Calculated properties

CoSn2 (I4/mcm) was studied in MACE-MPA-0 (machine-learned potential), where its E_f equals -0.1 eV per atom.